gaseous Sr(guan)2, guan: N,N'-diisopropyl-2-dimethylamidoguanidinato by PBE0-D3(BJ) -> d_min(Sr-N), central atom to ligand 2.475 Å, longest Sr–N distance from central atom to ligand 2.501 Å, IAO net atomic charge on the central strontium atom 1.79 e, Bader partial charge on the Sr centre 1.62 e